First-principles data

* C6H8MnN10O2 (space group Aea2): r2SCAN+rVV10 bulk modulus K 32 GPa